Simulation summary

Crystal & Symmetry & Method & Enthalpy of formation [eV/atom] \\
\hline
NiSbO(PO$_{4}$) & #19 & r2SCAN+U+rVV10 & -1.82 \\